Simulation summary

We ran r2SCAN on an O atom (bonded to 1 In, 1 Ga and 1 Zn at 1.89 to 2.07 Å) in amorphous indium gallium zinc oxide with an atomic ratio of In:Ga:Zn = 1:3:6 (melt-quench model no. 5, without defects) (remark: such values missed their lab check; a learned potential made the glass) and found that its quadrupole coupling C_Q of ¹⁷O is 3.90 MHz and its field-gradient asymmetry η is 0.56.
We ran LAK on r2SCAN geometries on an O atom (bonded to 3 Ga; 3.62 Å from the defect) at interstitial H (charge +1; as a hydroxyl; nearest metals Ga at 2.4 Å, Ga at 2.4 Å, Ga at 2.5 Å, Ga at 2.5 Å and Ga at 2.6 Å) in amorphous Ga2O3 (remark: such values missed their lab check; a learned potential made the glass) and found that its quadrupole coupling C_Q of ¹⁷O is 5.22 MHz.
When an O atom (bonded to 1 In and 2 Zn; 2.60 Å from the defect) at an O vacancy holding one H (charge +1; as H on metal; the missing O was bonded to 3 In and 1 Zn; nearest metals In at 2.1 Å, In at 2.2 Å, Zn at 2.2 Å, In at 2.4 Å and Ga at 2.9 Å) in amorphous indium gallium zinc oxide with an atomic ratio of In:Ga:Zn = 3:1:1 is calculated with LAK on r2SCAN geometries (remark: such values missed their lab check; a learned potential made the glass), the quadrupole coupling C_Q of ¹⁷O is 4.78 MHz.
We ran r2SCAN on an O atom (bonded to 1 Ga and 3 Zn at 1.91 to 2.29 Å) in amorphous Ga-Zn oxide (Ga:Zn = 1:1) (defect-free, quenched sample 3) (remark: such values missed their lab check; a learned potential made the glass) and found that its quadrupole coupling C_Q of ¹⁷O is 3.86 MHz and its field-gradient asymmetry η is 0.46.
We ran LAK on r2SCAN geometries on an O atom (bonded to 1 In and 2 Ga; 3.53 Å from the defect) at interstitial H (charge -1; as a hydroxyl; nearest metals Ga at 2.2 Å, In at 2.6 Å, Ga at 2.8 Å, Ga at 2.8 Å and Ga at 3.1 Å) in amorphous In-Ga mixed oxide with a molar In-to-Ga ratio of 1:5 (remark: such values missed their lab check; a learned potential made the glass; metals trap two of the electrons, and in HSE06 such forms are almost never as stable as charge +1; includes a lasting rearrangement of the glass; the sign means little, as η is near 1) and found that its quadrupole coupling C_Q of ¹⁷O is -2.35 MHz.
When an O atom (bonded to 1 Ga and 3 Zn; 2.83 Å from the defect) at an O vacancy holding one H (charge +1; as H on metal; the missing O was bonded to 1 Ga and 2 Zn; nearest metals Ga at 1.8 Å, Zn at 1.9 Å, Zn at 2.4 Å, Zn at 3.3 Å and Zn at 3.6 Å) in amorphous Ga-Zn mixed oxide with a molar Ga-to-Zn ratio of 1:5 is calculated with r2SCAN (remark: such values missed their lab check; a learned potential made the glass; the sign means little, as η is near 1), the quadrupole coupling C_Q of ¹⁷O is -2.09 MHz and the field-gradient asymmetry η is 0.96.
When an O atom (bonded to 1 In and 3 Zn at 1.97 to 2.14 Å) in amorphous indium gallium zinc oxide with an atomic ratio of In:Ga:Zn = 2:1:3 (melt-quench model no. 6, without defects) is calculated with r2SCAN (remark: such values missed their lab check; a learned potential made the glass), the quadrupole coupling C_Q of ¹⁷O is 2.82 MHz and the field-gradient asymmetry η is 0.55.
When an O atom (bonded to 3 In at 2.10 to 2.23 Å) in amorphous In-Zn mixed oxide with a molar In-to-Zn ratio of 5:1 (melt-quench model no. 5, without defects) is calculated with HSE06 on r2SCAN geometries (remark: such values missed their lab check; a learned potential made the glass), the quadrupole coupling C_Q of ¹⁷O is 5.42 MHz.
When an O atom (bonded to 2 In and 1 Ga; 3.47 Å from the defect) at an O vacancy holding one H (charge -1; as H on metal; the missing O was bonded to 1 In and 2 Ga; nearest metals Ga at 1.7 Å, In at 2.0 Å, Ga at 3.0 Å, Ga at 3.5 Å and Ga at 3.5 Å) in amorphous In-Ga oxide (In:Ga = 1:1) is calculated with LAK on r2SCAN geometries (remark: such values missed their lab check; a learned potential made the glass; it may ionize in a larger cell; metals trap two of the electrons, and in HSE06 such forms are almost never as stable as charge +1; includes a lasting rearrangement of the glass), the quadrupole coupling C_Q of ¹⁷O is 5.94 MHz.
When an O atom (bonded to 1 In and 3 Zn; 3.59 Å from the defect) at an O vacancy (charge +2; the missing O was bonded to 1 In, 1 Ga and 1 Zn; nearest metals Zn at 2.7 Å, Zn at 2.7 Å, Ga at 2.8 Å, In at 3.1 Å and Ga at 3.6 Å) in amorphous In-Ga-Zn oxide (In:Ga:Zn = 2:1:2) is calculated with LAK on r2SCAN geometries (remark: such values missed their lab check; a learned potential made the glass; includes a lasting rearrangement of the glass), the quadrupole coupling C_Q of ¹⁷O is -1.90 MHz.
When an O atom (bonded to 2 In and 1 Ga; 3.38 Å from the defect) at interstitial H (charge +1; as a hydroxyl; nearest metals Ga at 2.5 Å, In at 2.6 Å, In at 2.8 Å, In at 2.8 Å and In at 3.1 Å) in amorphous indium gallium zinc oxide with an atomic ratio of In:Ga:Zn = 2:3:1 is calculated with r2SCAN (remark: such values missed their lab check; a learned potential made the glass), the quadrupole coupling C_Q of ¹⁷O is 5.26 MHz and the field-gradient asymmetry η is 0.45.
We ran HSE06 on r2SCAN geometries on an O atom (bonded to 2 In, 1 Ga and 1 Zn at 1.93 to 2.27 Å) in amorphous In-Ga-Zn oxide (In:Ga:Zn = 3:2:1) (defect-free, quenched sample 7) (remark: such values missed their lab check; a learned potential made the glass) and found that its quadrupole coupling C_Q of ¹⁷O is 3.36 MHz.
When an O atom (bonded to 3 Ga at 1.83 to 1.99 Å) in amorphous Ga-Zn mixed oxide with a molar Ga-to-Zn ratio of 5:1 (melt-quench model no. 6, without defects) is calculated with HSE06 on r2SCAN geometries (remark: such values missed their lab check; a learned potential made the glass), the quadrupole coupling C_Q of ¹⁷O is 5.92 MHz.
We ran LAK on r2SCAN geometries on an O atom (bonded to 1 Ga and 3 Zn; 3.99 Å from the defect) at an O vacancy (charge 0; the missing O was bonded to 3 Ga; nearest metals Ga at 1.4 Å, Ga at 1.7 Å, Ga at 2.4 Å, Zn at 3.4 Å and Zn at 3.7 Å) in amorphous Ga-Zn mixed oxide with a molar Ga-to-Zn ratio of 1:2 (remark: such values missed their lab check; a learned potential made the glass; includes a lasting rearrangement of the glass) and found that its quadrupole coupling C_Q of ¹⁷O is -2.95 MHz.
We ran HSE06 on r2SCAN geometries on an O atom (bonded to 2 In and 1 Ga; 2.40 Å from the defect) at an O vacancy holding one H (charge -1; as H on metal; the missing O was bonded to 3 In; nearest metals In at 1.8 Å, In at 2.2 Å, In at 2.2 Å, In at 2.9 Å and In at 3.6 Å) in amorphous indium gallium zinc oxide with an atomic ratio of In:Ga:Zn = 10:1:1 (remark: such values missed their lab check; a learned potential made the glass; it may ionize in a larger cell; metals trap two of the electrons, and in HSE06 such forms are almost never as stable as charge +1) and found that its quadrupole coupling C_Q of ¹⁷O is 3.68 MHz.
When an O atom (bonded to 3 In and 1 Zn; 3.44 Å from the defect) at interstitial H (charge -1; as a hydroxyl; nearest metals In at 2.2 Å, In at 2.5 Å, Zn at 2.5 Å, In at 2.9 Å and Zn at 3.2 Å) in amorphous In-Zn mixed oxide with a molar In-to-Zn ratio of 2:1 is calculated with HSE06 on r2SCAN geometries (remark: such values missed their lab check; a learned potential made the glass; it may ionize in a larger cell; metals trap two of the electrons, and in HSE06 such forms are almost never as stable as charge +1; the sign means little, as η is near 1), the quadrupole coupling C_Q of ¹⁷O is 2.38 MHz.